Computed values

According to binary-encounter-Bethe (BEB) theory on Hartree-Fock orbitals with an ωB97M-V threshold, gaseous SiBr(OMe)3 (name: bromotrimethoxysilane) (remark: not checked against measurements) has a total ionisation cross section σ_ion for 100 eV electrons of 18.2 Å², a total ionisation cross section σ_ion for 200 eV electrons of 14.8 Å², a total ionisation cross section σ_ion for 500 eV electrons of 8.83 Å² and a total ionisation cross section σ_ion for 1000 eV electrons of 5.39 Å². At the binary-encounter-Bethe (BEB) theory on Hartree-Fock orbitals with an ωB97M-V threshold level, gaseous CoHF2 (name: difluorohydridocobalt) (remark: not checked against measurements; Hartree-Fock's electronic state may differ from DFT's) shows a total ionisation cross section σ_ion for 100 eV electrons of 5.04 Å², a total ionisation cross section σ_ion for 200 eV electrons of 4.86 Å², a total ionisation cross section σ_ion for 500 eV electrons of 3.40 Å² and a total ionisation cross section σ_ion for 1000 eV electrons of 2.23 Å².